Computed values

LDA predicts that Mo2S3Se (Pmn2_1, orthorhombic) (remark: doubtful: it includes the strain energy of another functional's geometry) has an energy difference ΔE with respect to the Pmm2 ordered configuration of -0.954 meV per atom. PET-OMAD-S (machine-learned potential) predicts that Sc2InGaN4 (Pmmm) has an energy difference ΔE with respect to the Pmm2 ordered configuration of 13.72 meV per atom. PBE predicts that InGaPSb (Pm, monoclinic) has an energy difference ΔE with respect to the Pmm2 ordered configuration of 8.218 meV per atom. PBE0 gives InGaAsSb (Pm, monoclinic) (remark: doubtful: it includes the strain energy of another functional's geometry) an energy difference ΔE with respect to the Pmm2 ordered configuration of -0.814 meV per atom. PBE predicts that In4PAs2Sb (Amm2, orthorhombic) has an energy difference ΔE with respect to the Pmm2 ordered configuration of 10.16 meV per atom. PET-OMAD-S (machine-learned potential) gives Ga4PAs3 (Fmm2, orthorhombic) an energy difference ΔE with respect to the Pmm2 ordered configuration of -1.048 meV per atom. RPBE gives Ba2ScTaO6 (P4/mmm, tetragonal) (P4/mmm atomic arrangement with 67% mixed pairs) (remark: doubtful: it includes the strain energy of another functional's geometry) an energy difference ΔE with respect to the Pmm2 ordered configuration of -34.70 meV per atom. HSEsol predicts that Ba2TiSnO6 (P4/mmm, tetragonal) (remark: doubtful: it includes the strain energy of another functional's geometry) has an energy difference ΔE with respect to the Pmm2 ordered configuration of 3.145 meV per atom. PET-OMAD-S (machine-learned potential) gives BaSrTi2O6 (BST50) (P4/mmm, tetragonal) (remark: doubtful: the cells may differ in a second way, such as a distortion that only some of them made, so their differences needn't come from the stated change) an energy difference ΔE with respect to the Pmm2 ordered configuration of 4.379 meV per atom. r2SCANh gives TlGaPAs (P222_1, orthorhombic) (remark: doubtful: it includes the strain energy of another functional's geometry) an energy difference ΔE with respect to the Pmm2 ordered configuration of 1.402 meV per atom. LDA gives In3P2As (Pmn2_1, orthorhombic) (remark: doubtful: it includes the strain energy of another functional's geometry) an energy difference ΔE with respect to the Pmm2 ordered configuration of -0.749 meV per atom. PBEsol gives YSc2AlN4 (Pmmm) an energy difference ΔE with respect to the Pmm2 ordered configuration of -53.27 meV per atom. PBEsol predicts that Ba2HfTiO6 (Fm-3m, cubic) (remark: doubtful: the cells may differ in a second way, such as a distortion that only some of them made, so their differences needn't come from the stated change) has an energy difference ΔE with respect to the Pmm2 ordered configuration of -6.521 meV per atom. PBE+D3(BJ) predicts that W2S3Se (P2/m) has an energy difference ΔE with respect to the Pmm2 ordered configuration of -1.605 meV per atom. RPBE predicts that Pb2ZrSnO6 (Amm2, orthorhombic) (remark: doubtful: it includes the strain energy of another functional's geometry) has an energy difference ΔE with respect to the Pmm2 ordered configuration of -8.396 meV per atom. PBEsol gives TaNb3Sb4 (Cm, monoclinic) (remark: doubtful: it includes the strain energy of another functional's geometry) an energy difference ΔE with respect to the Pmm2 ordered configuration of -0.385 meV per atom. rev-vdW-DF2 predicts that NbVN2 (P-6m2) (remark: doubtful: it includes the strain energy of another functional's geometry) has an energy difference ΔE with respect to the Pmm2 ordered configuration of 1.243 meV per atom. r2SCAN+rVV10 predicts that Mg4SSeTe2 (Pm, monoclinic) (remark: doubtful: it includes the strain energy of another functional's geometry) has an energy difference ΔE with respect to the Pmm2 ordered configuration of -11.06 meV per atom. AM05 predicts that In2AlGaAs3Sb (Amm2, orthorhombic) (Amm2 atomic arrangement with 100% mixed pairs) (remark: doubtful: it includes the strain energy of another functional's geometry) has an energy difference ΔE with respect to the Pmm2 ordered configuration of 9.173 meV per atom. PBEsol gives Co2NiPtGe2Si2 (I4mm) an energy difference ΔE with respect to the Pmm2 ordered configuration of 4.947 meV per atom. MACE-MPA-0 (machine-learned potential) gives Pb2HfSnO6 (I4mm) an energy difference ΔE with respect to the Pmm2 ordered configuration of -6.845 meV per atom. PBE predicts that Ga3AlP2Sb2 (I2_12_12_1, orthorhombic) has an energy difference ΔE with respect to the Pmm2 ordered configuration of 0.078 meV per atom. PET-MAD-S 1.6 (machine-learned potential) predicts that Pb2SSe (R-3m) has an energy difference ΔE with respect to the Pmm2 ordered configuration of -6.667 meV per atom. HSE06 gives Pb4SSe3 (I4/mmm, tetragonal) (remark: doubtful: it includes the strain energy of another functional's geometry) an energy difference ΔE with respect to the Pmm2 ordered configuration of 0.221 meV per atom. PW91 predicts that Ga3AlAs4 (Pc, monoclinic) (remark: doubtful: it includes the strain energy of another functional's geometry) has an energy difference ΔE with respect to the Pmm2 ordered configuration of -0.063 meV per atom. PET-OMat-S (machine-learned potential) predicts that Pb4SSeTe2 (Pmmm) has an energy difference ΔE with respect to the Pmm2 ordered configuration of 28.64 meV per atom. PBEsol gives Ga3AlSb4 (Amm2, orthorhombic) (remark: doubtful: it includes the strain energy of another functional's geometry) an energy difference ΔE with respect to the Pmm2 ordered configuration of 0.027 meV per atom. PBEsol predicts that Nb4AsP3 (Cm, monoclinic) has an energy difference ΔE with respect to the Pmm2 ordered configuration of 4.696 meV per atom. r2SCAN predicts that Ga4AsSb3 (Fmm2, orthorhombic) has an energy difference ΔE with respect to the Pmm2 ordered configuration of -3.357 meV per atom. MACE-MPA-0 (machine-learned potential) predicts that Pb2ZrTiO6 (PZT 50/50) (I4mm, tetragonal) has an energy difference ΔE with respect to the Pmm2 ordered configuration of 5.325 meV per atom. MS2 gives BaSrZr2O6 (Fmm2, orthorhombic) (remark: doubtful: it includes the strain energy of another functional's geometry) an energy difference ΔE with respect to the Pmm2 ordered configuration of -11.51 meV per atom. PET-OMat-S (machine-learned potential) gives HgCdSeTe (Pm) an energy difference ΔE with respect to the Pmm2 ordered configuration of -1.379 meV per atom.